chalcopyrite cadmium tin phosphide | r²SCAN+rVV10 | shear modulus of elasticity: 31 GPa | Young modulus: 81 GPa
Si$_{2}$Te$_{3}$ (silicon telluride) (No. 1), temperature: 300 | Boltzmann equation in r²SCAN+rVV10 (remark: relaxed again to a b axis 6% shorter than its try's) | r2SCAN BTE lattice thermal conductivity at 300 K, averaged over x, y and z: 0.81 W/mK | r2SCAN BTE phonon thermal conductivity κ$_{ph}$ in the direction of poorest heat conduction at 300 K: 0.43 W/mK | κ$_{ph}$ anisotropy ratio (max/min, 300 K, r2SCAN-BTE): 2.54 | mean relative spectral width of the phonon modes at 300 K from Boltzmann transport theory at the r²SCAN level: 1.20 % | proportion of κ$_{L}$ due to wave-like phonon tunnelling at 300 K (Boltzmann equation, r2SCAN): 8.23 %
HgS (mercury sulfide) (No. 15), temperature: 900, bands: hse06, carriers: electrons, doping: 19 | r²SCAN's bands fitted to HSE06's (with spin-orbit coupling) | E$_{g}$ of the adopted band structure in HSE06 with spin-orbit interaction: 2.28 eV
NbCoSn (F-43m) | r2SCAN | E$_{form}$: -0.30 eV/atom
ScMg9N2 (R3m) | phonons alone in r²SCAN, at 300 K | electron MFP at 300 K from r²SCAN: 17.4 nm
Pd$_{8}$Zn$_{9}$ (No. 71) | r2SCAN | volume: 13.9 Å³ per atom
V$_{2}$Mo$_{3}$O$_{14}$ (No. 33) | r²SCAN+U | E$_{form}$: -2.02 eV/atom
(HXe)(BO) (No. 160) | r²SCAN+rVV10 | magnetic moment: 0.00 μ_B/atom
Zn$_{6}$ScHfN$_{6}$ (No. 164) | r2SCAN | crystal density: 7.19 g/cm³ | energy above the lowest-energy combination of other phases: 119 meV per atom | cohesive energy E$_{c}$: 3.97 eV/atom | density of states at the Fermi energy: 0.15 per eV per atom
KNaCl2 (R-3m) | the Bethe-Salpeter equation (on r²SCAN's bands) | S$_{1}$ exciton binding energy (BSE): 1.068 eV | energy offset ΔE of the lowest optically bright exciton from the lowest singlet state: 0.000 meV | energy of the first non-dark singlet exciton relative to the lowest singlet: 0.000 meV | total oscillator strength density of the lowest-lying bright exciton: 3.72 per nm³ | first bright exciton's oscillator strength in its most strongly absorbed polarisation: 11.2 per nm³ | exciton singlet–triplet splitting: 147.2 meV
MgSiB$_{2}$O$_{6}$ (No. 148), temperature: 300 | Boltzmann equation in PET-MAD, on a structure that the potential relaxed and DFT didn't | wave-like tunneling fraction of κ$_{L}$ at 300 K from the Boltzmann transport equation with a machine learning potential: 1.63 % | τ$_{4ph}$⁻¹/τ$_{tot}$⁻¹ for heat-carrying phonons at T = 300 K (machine-learned potential, Boltzmann equation): 4.3 % | MFP below which phonons contribute 50% of κ$_{lat}$ at 300 K (ML potential, BTE): 33.2 nm | lattice thermal conductivity along the a axis at 300 K from the Boltzmann transport equation with a machine learning interatomic potential: 26.01 W/mK | lattice contribution to the thermal conductivity along b at 300 K (Boltzmann transport, ML interatomic potential): 26.01 W/mK | c-axis lattice thermal conductivity at 300 K from the Boltzmann transport equation with a machine-learned potential: 15.11 W/mK
rock-salt silver bromide | HSE06 | E$_{form}$: -0.49 eV/atom; vs experiment: formation enthalpy -100.37 kJ/mol, or -0.52013 eV/atom (298 K)